Computed values

Within r2SCAN shifted to the HSE06 gap + spin-orbit coupling, NbHPo2 (R3m) is found to have a n(E ⊥ c) at 589 nm of 5.97 and a refractive index for 589 nm light polarised parallel to the c-axis of 4.12.